Within r2SCAN, rhombohedral CaAl2O4 [R3m, No. 160] is found to have a net magnetization of 0.0 μB per atom.
Within PBE, orthorhombic Ta2Mo3B4 [Immm, No. 71] is found to have a net magnetization of 0.0 μB per atom.